rhombohedral InGa$_3$Sb$_4$ in R3m / HSE03 / calculated electronic band gap 0.0 eV; vs experiment: Ga0.75In0.25Sb (alloy, F-43m): band gap 0.5 eV (polycrystal, 300 K, electrical and optical)
rhombohedral GeSi$_3$ in R3m, +1.2% (0001) biaxial strain / PBE0 / calculated electronic band gap 1.7 eV
HfAlC2 in P4/mmm / DFT (PBEsol) / calculated electronic band gap 0.0 eV
HfSeTe, 2D sheet / HSE03 (remark: doubtful: so small a gap may close between the k-points) / calculated electronic band gap 0.0 eV